Crystal  Space group  Case  Method  Least pitch of two waveguides at 633 nm [nm]
orthorhombic SrLaNb<sub>2</sub>O<sub>3</sub>N<sub>3</sub>  Pmc2<sub>1</sub>  -  MPB, on r2SCAN with the gap of HSE06  630
La2TiNbO3N3  Pm  gap: HSE06, wavelength: 633, height: 127  MPB, on r2SCAN with the gap of HSE06  541